NaLaIn₂I₆ (space group R3, #146) | LAK (remark: doubtful) | mean electron mass: 2.24 m_e
MgHg₂ZnTe₄ (space group P3m1, #156) | DFT (r2SCAN) | mean electron mass: 0.05 m_e
LaInS₂ (space group R3̄m, #166) | hybrid DFT (HSE06) | mean electron mass: 0.32 m_e
Fr2Li2Hg2TeSe3 (space group C2) | vdW-DF-cx | mean electron mass: 0.11 m_e
K₂H₂SSe (space group Pm, #6) | rSCAN | mean electron mass: 0.39 m_e
Ba2AlTaO6 (space group Fm-3m) | DFT (LDA) | mean electron mass: 0.85 m_e
NiHgF₆ (space group R3̄, #148) | TASK (remark: doubtful) | mean electron mass: 4.56 m_e
Lu₂AlGaN₄ (space group C2/m, #12) | mTASK (remark: doubtful) | mean electron mass: 0.35 m_e